Compound & Functional & Remark & Result \\
\hline
BiAl₀.₇₅Sc₀.₂₅O₃/CaGeO₃ heterostructure, coherently strained to (001)-oriented LaAlO₃ & a dielectric-dependent hybrid with spin–orbit coupling & this method failed a lab check: barrier for electrons & ΔE$_c$ (CaGeO$_3$ relative to BiAl$_{0.75}$Sc$_{0.25}$O$_3$) -0.428 eV \\
GaAs0.5625Sb0.4375/In0.5Al0.25Ga0.25P on GaAs(001) & HSE06 with spin–orbit coupling & - & ΔE$_c$ (In$_{0.5}$Al$_{0.25}$Ga$_{0.25}$P relative to GaAs$_{0.5625}$Sb$_{0.4375}$) 0.146 eV; ΔE$_v$ (GaAs$_{0.5625}$Sb$_{0.4375}$ relative to In$_{0.5}$Al$_{0.25}$Ga$_{0.25}$P) 1.19 eV; computed bandgap of GaAs$_{0.5625}$Sb$_{0.4375}$ 0.866 eV; computed bandgap of In$_{0.5}$Al$_{0.25}$Ga$_{0.25}$P 2.20 eV \\
Si$_{0.6875}$Ge$_{0.3125}$/Si$_{0.96875}$Ge$_{0.03125}$ interface on Si(001) & HSE06 with spin–orbit coupling & - & ΔE$_c$ (Si$_{0.96875}$Ge$_{0.03125}$ relative to Si$_{0.6875}$Ge$_{0.3125}$) -0.0921 eV; ΔE$_v$ (Si$_{0.6875}$Ge$_{0.3125}$ relative to Si$_{0.96875}$Ge$_{0.03125}$) 0.294 eV; computed bandgap of Si$_{0.6875}$Ge$_{0.3125}$ 0.896 eV; computed bandgap of Si$_{0.96875}$Ge$_{0.03125}$ 1.10 eV \\
Si0.5Ge0.5/Si0.65625Ge0.34375 on Si0.75Ge0.25(001) & HSE06 with spin–orbit coupling & - & ΔE$_c$ (Si$_{0.65625}$Ge$_{0.34375}$ relative to Si$_{0.5}$Ge$_{0.5}$) -0.0645 eV; ΔE$_v$ (Si$_{0.5}$Ge$_{0.5}$ relative to Si$_{0.65625}$Ge$_{0.34375}$) 0.158 eV; computed bandgap of Si$_{0.5}$Ge$_{0.5}$ 0.902 eV; computed bandgap of Si$_{0.65625}$Ge$_{0.34375}$ 0.996 eV \\